Calculated properties

Ru(0001) surface with a 1/4 ML p(2×2) oxygen adlayer in hcp hollow sites, surface Ru atom (bonded to 9 Ru, and to F of the adsorbate; 1.2 Å below the adsorbate-free surface's top heavy atom) beside intact adsorbed CF2, surface concentration Γ = 0.99 nm⁻²
functional: r²SCAN on r²SCAN+rVV10 geometries
remark: at best metastable, as a reacted form is lower
Ru Bader charge (ground state): 0.12 e
Q_Bader of Ru (final state, incl. core-hole charge): -0.17 e

gaseous GaPhCl2, name: dichloro(phenyl)gallium
functional: binary-encounter-Bethe (BEB) theory on G0W0 levels//ωB97X-D3(BJ)
remark: not checked against measurements
ionization rate constant K_iz for Maxwellian electrons at T_e = 2 eV: 5.6e-16 m³/s
ionization rate constant K_iz for Maxwellian electrons at T_e = 3 eV: 4.8e-15 m³/s
ionization rate constant K_iz for Maxwellian electrons at T_e = 5 eV: 3.1e-14 m³/s
ionization rate constant K_iz for Maxwellian electrons at T_e = 10 eV: 1.6e-13 m³/s

amorphous InGaZnO_x (In/Ga/Zn molar ratio 1/2/1), In atom (bonded to 6 O at 2.11 to 2.32 Å), quenched structure 6, no defects
functional: HSE06 on r²SCAN geometries
remark: such values missed their lab check, which had only other elements; a learned potential made the glass
nuclear quadrupole interaction constant C_Q(¹¹⁵In): -223 MHz

wurtzite BeO (space group P63mc), F on O's site next to a vacancy of Be, in its lowest form at each charge
functional: HSE06
remark: the spin is unsure; not checked against measurements
formation energy change ΔE_form at the VBM for defect charge +1 and a -1.5% hydrostatic change in cell volume: 53 meV
formation energy change ΔE_form at the VBM for defect charge +1 and a +1.5% hydrostatic change in cell volume: -67 meV
ΔE_form (-2% biaxial strain, (001) plane, q = +1, E_F at VBM): 124 meV
ΔE_form (+2% biaxial strain, (001) plane, q = +1, E_F at VBM): -88 meV
change in defect formation energy at -1% strain under uniaxial stress along [100] for charge state +1, most favorable orientation, Fermi level at the VBM: -5 meV
change in defect formation energy at +1% strain under uniaxial stress along [100] for charge state +1, most favorable orientation, Fermi level at the VBM: -22 meV